Calculated properties

When Pt4Ca3Si2(0 1 0) (C2/m, monoclinic) (8.5 Å film) is calculated with HSE06, the DOS within ~0.2 eV of EF is 0.383 states/eV per atom.
We ran LDA on GaIrSrO6 (P312, trigonal) and found that its DOS within ~0.2 eV of EF is 0.668 states/eV per atom.
When AlGa2Ni4Y(11-20) (R-3m, rhombohedral) (4.0 Å film) is calculated with HISS, the DOS within ~0.2 eV of EF is 0.494 states/eV per atom.
When GaNiPt(1 1 0) (C2/m, monoclinic) (10.2 Å film) is calculated with PBEsol, the DOS within ~0.2 eV of EF is 0.614 states/eV per atom.
We ran rev-vdW-DF2 on W2La3N6(1 0 1) (I4/mmm, tetragonal) (3.9 Å film) and found that its DOS within ~0.2 eV of EF is 0.438 states/eV per atom.
When the (110) surface of CrRu5Al4 (P4/mmm) (8.4 Å film) is calculated with r2SCAN, the DOS within ~0.2 eV of EF is 0.801 states/eV per atom, the spin polarization P close to the Fermi level is 18.66 % and the largest local spin magnetic moment μ_spin is 2.764 μ_B.
We ran r2SCAN on PtCoIr2 (R3m, rhombohedral) and found that its DOS within ~0.2 eV of EF is 1.104 states/eV per atom, its mean Fermi speed is 4.090 10⁵ m/s, its spin polarization P close to the Fermi level is -14.98 % and its largest local spin magnetic moment μ_spin is 2.040 μ_B.
When ordered NbW0.2Mo0.8(1 0 1) (P4/mmm, tetragonal) (9.4 Å film) is calculated with HSE06, the DOS within ~0.2 eV of EF is 0.680 states/eV per atom.
We ran PBEsol on AlGa2Co3(1 1 0) (P4/mmm, tetragonal) (4.0 Å film) and found that its DOS within ~0.2 eV of EF is 1.545 states/eV per atom, its spin polarization P close to the Fermi level is -60.99 % and its largest local spin magnetic moment μ_spin is 0.859 μ_B.
When a (100) film of La2Pd2Sn (about 12 Å thick (on the ordered crystal's own axes), with Sm for the outermost La) is calculated with PBEsol, the DOS within ~0.2 eV of EF is 1.713 states/eV per atom, the spin polarization P close to the Fermi level is 71.86 % and the largest local spin magnetic moment μ_spin is 5.677 μ_B.
When Pt3CoFe2(0 1 0) (Cmmm, orthorhombic) (11.4 Å film) is calculated with PBEsol, the DOS within ~0.2 eV of EF is 0.944 states/eV per atom, the spin polarization P close to the Fermi level is -55.47 % and the largest local spin magnetic moment μ_spin is 3.122 μ_B.
We ran LDA on Au2GeBi2(0 0 1) (P-1, triclinic) (9.0 Å film) and found that its DOS within ~0.2 eV of EF is 0.442 states/eV per atom.
When a (100) thin film of GaPtCoTi (about 10 Å thick) is calculated with BEEF-vdW, the DOS within ~0.2 eV of EF is 0.716 states/eV per atom.
When Sc2La2Sb2P(1 0 0) (I4/mmm, tetragonal) (12.0 Å film) is calculated with HSE06, the DOS within ~0.2 eV of EF is 0.728 states/eV per atom.
When PdPtSrO6(11-20) (P312, trigonal) (7.8 Å film) is calculated with mBEEF, the DOS within ~0.2 eV of EF is 0.961 states/eV per atom.
When the (10-10) surface of Sc3Ru3BP2 (P-62m) (16.9 Å film) is calculated with r2SCAN, the DOS within ~0.2 eV of EF is 0.359 states/eV per atom.
When PtCo(0 0 1) (I41/amd, tetragonal) (9.4 Å film) is calculated with r2SCAN, the DOS within ~0.2 eV of EF is 0.742 states/eV per atom, the spin polarization P close to the Fermi level is -74.74 % and the largest local spin magnetic moment μ_spin is 2.205 μ_B.
When Cr4W (I4/m, tetragonal) is calculated with PBEsol, the DOS within ~0.2 eV of EF is 0.693 states/eV per atom, the GH is 125.6 GPa, the E_VRH is 328.4 GPa, the second-order elastic constant C11 is 468.3 GPa, the second-order elastic constant C12 is 218.3 GPa and the second-order elastic constant C13 is 169.2 GPa.
When Hf3MgN (Cmcm, orthorhombic) is calculated with HSE06, the DOS within ~0.2 eV of EF is 0.432 states/eV per atom.
We ran r2SCAN+SOC on ordered Mg0.8Zn0.2In(1 1 0) (P4/mmm, tetragonal) (8.9 Å film) and found that its DOS within ~0.2 eV of EF is 0.394 states/eV per atom.
We ran SCAN+rVV10 on the (001) surface of Sc2N (I41/amd) (4.7 Å film) and found that its DOS within ~0.2 eV of EF is 0.856 states/eV per atom.
We ran WC on a (10-11) thin film of Cr6Ta7 (about 8 Å thick, with W for the outermost Cr) and found that its DOS within ~0.2 eV of EF is 1.127 states/eV per atom.
We ran LDA on a (010) thin film of Zr2O (about 8 Å thick) and found that its DOS within ~0.2 eV of EF is 1.202 states/eV per atom.
When W8Nb(1 0 0) (I4/mmm, tetragonal) (14.3 Å film) is calculated with r2SCAN, the DOS within ~0.2 eV of EF is 0.685 states/eV per atom.
We ran r2SCAN+rVV10 on the (101) surface of Th2Ge (I4/mcm) (6.9 Å film) and found that its DOS within ~0.2 eV of EF is 1.063 states/eV per atom.
When Ni2TaHf3(1 1 0) (Fmm2, orthorhombic) (4.4 Å film) is calculated with PBEsol, the DOS within ~0.2 eV of EF is 1.319 states/eV per atom.
We ran r2SCAN on a (0 0 1)-oriented surface of aluminium (Al) (P4132, cubic) (6.9 Å film) and found that its DOS within ~0.2 eV of EF is 0.422 states/eV per atom.
When the (100) surface of Pd2PtSn2 (Cmc21) (8.6 Å film) is calculated with r2SCAN+D3(BJ)-ATM, the DOS within ~0.2 eV of EF is 0.479 states/eV per atom.
We ran HSE03 on Al5In(1 1 0) (P4/mmm, tetragonal) (6.3 Å film) (remark: doubtful) and found that its DOS within ~0.2 eV of EF is 0.360 states/eV per atom.
When CaMnIrGe2 (I-4m2) is calculated with rVV10, the DOS within ~0.2 eV of EF is 0.345 states/eV per atom, the spin polarization P close to the Fermi level is -5.41 % and the largest local spin magnetic moment μ_spin is 2.655 μ_B.
We ran PBEsol on the (110) surface of Zr2NbAg (P4/mmm) (7.2 Å film) and found that its DOS within ~0.2 eV of EF is 1.415 states/eV per atom.
We ran rVV10 on Zr4CN3(1 1 0) (P4/mmm, tetragonal) (11.5 Å film) and found that its DOS within ~0.2 eV of EF is 0.376 states/eV per atom.